DFT results

cubic CsPbF3 (Pm-3m), +2% biaxial strain in the (001) plane | PBE | energy relative to the unstrained structure 4.333 meV per atom | average of the two in-plane principal stresses (tension taken as positive) 1.600 GPa
Al₃PAs₂ (P3m1), +1.5% biaxial strain in the (0001) plane, other dimensions held | WC | energy relative to the unstrained structure 5.684 meV per atom | average of the two in-plane principal stresses (tension taken as positive) 2.673 GPa
zirconium tin carbide (ZrSn₃C₄) (P-43m), +0.5% uniaxial strain along [001] | PBEsol | energy relative to the unstrained structure 0.117 meV per atom | σ (uniaxial, tension positive) 0.577 GPa
ε-gallium selenide, +1.2% uniaxial strain along [11-20] | PBE+D3(BJ) | energy relative to the unstrained structure 0.826 meV per atom | σ (uniaxial, tension positive) 0.980 GPa
Hf₅CN₄ (R-3m), -1.5% biaxial strain in the (0001) plane | SevenNet-0 (machine-learned potential) | energy relative to the unstrained structure 6.119 meV per atom | average of the two in-plane principal stresses (tension taken as positive) -5.558 GPa
ordered Ge₁.₅Si₁.₅N₄ (R3), -0.75% uniaxial strain along [0001] | PET-OMAD-S (machine-learned potential) | energy relative to the unstrained structure 0.732 meV per atom | σ (uniaxial, tension positive) -3.102 GPa
Mn-Fe-Ni compound MnFeNi₆ (P4/mmm), +2.4% biaxial strain in the (001) plane, other dimensions held | PET-OMat-S (machine-learned potential) | energy relative to the unstrained structure 15.07 meV per atom | average of the two in-plane principal stresses (tension taken as positive) 8.494 GPa
ordered Ta₀.₂₅Nb₀.₇₅N (Pmm2), +3% uniaxial strain along [010], other dimensions held | CHGNet 0.3.0+D3(BJ) (machine-learned potential) | energy relative to the unstrained structure 15.02 meV per atom | σ (uniaxial, tension positive) 14.85 GPa